Calculated properties

Formula  Method  net spin moment [μB/atom]
CdCl2-type cobalt(II) chloride  r2SCAN  1.0